When monoclinic HfSnBr₆ (C2/m) is calculated with rev-vdW-DF2, the lowest optical phonon at the zone centre (negative if imaginary) is 31.48 cm⁻¹.